Simulation summary

Q: What does r²SCAN+SOC give for the (110) facet of InMgSc₂ [Pmmm, orthorhombic] (slab thickness = 10.3 Å)?
A: The electronic DOS in a window of about ±0.2 eV centered on the Fermi energy is 1.204 states/eV per atom.

Task: estimate the r²SCAN+rVV10 result for an As substitutional on Te (As_Te) in Mo₂S₅TeW [P3m1, trigonal] (site fraction 1/7) (remark: doubtful: the moment doesn't fit the electron count, so bands are partly filled on this k-mesh).
Answer: total magnetic moment per cell 0.556 Bohr magnetons and maximum spin magnetic moment on a single atom 0.037 Bohr magnetons

Task: estimate the r2SCAN meta-GGA result for CN₄V₂W₃ [Amm2, orthorhombic].
Answer: electronic DOS in a window of about ±0.4 eV centered on the Fermi energy 0.367 states/eV per atom

Q: What does TM give for a Se substitutional on P (Se_P) in CdPPd₅ [P4/mmm, tetragonal] (site fraction 1/4)?
A: The electronic DOS in a window of about ±0.4 eV centered on the Fermi energy is 0.381 states/eV per atom.

Task: estimate the HSE06 hybrid DFT result for the (110) facet of Au₃BiMg₂ [P4/mmm, tetragonal] (slab thickness = 9.4 Å) (remark: doubtful: it includes the strain energy of another functional's geometry).
Answer: surface energy 0.6 J m⁻²

Task: estimate the r2SCAN meta-GGA result for gamma-MnO₂ [C2/m, monoclinic] (remark: not the ground state).
Answer: computed bandgap energy 1.1 eV
Experiment gives MnO2 (β) a band gap of 0.26 eV (thermal gap from intrinsic conduction, intrinsic conductivity vs temperature).

Task: estimate the HSE06 hybrid DFT result for the (110) facet of AsDyO₄ [I4₁/amd, tetragonal] (slab thickness = 5.0 Å) (remark: doubtful: it includes the strain energy of another functional's geometry).
Answer: surface energy 0.7 J m⁻²

Q: What does r²SCAN+rVV10 give for a 2D sheet of Br₂ClCr [C2/m, monoclinic] (2L)?
A: The maximum spin magnetic moment on a single atom is 3.014 Bohr magnetons.

Q: What does DSH give for Ca₅MnSe₆ [C2/m, monoclinic]?
A: The computed widest gap in the density of states around EF is 3.316 eV, the computed energy of the lowest unoccupied state relative to the highest occupied state is 3.316 eV and the maximum spin magnetic moment on a single atom is 4.800 Bohr magnetons.

Task: estimate the DFT-LDA result for Al₃NP₂ [Imm2, orthorhombic].
Answer: computed widest gap in the density of states around EF 0.288 eV and computed energy of the lowest unoccupied state relative to the highest occupied state 0.288 eV

Q: What does r2SCAN meta-GGA give for Ti substituting for Ga (site 2 of 4) in CdGa4P4S [Cm] (1 in 12)?
A: The unit cell dimension a is 6.756 Å, the unit-cell edge length b is 3.901 Å, the unit cell dimension c is 16.32 Å, the average distance from the impurity site to the 4 nearest atoms is 2.424 Å and the lattice volume change on a per-atom basis is 0.918 %.

Task: estimate the DFT (PBEsol) result for the (001) facet of MnRu₃ [Pmmn, orthorhombic] (slab thickness = 9.2 Å).
Answer: electronic DOS in a window of about ±0.2 eV centered on the Fermi energy 1.127 states/eV per atom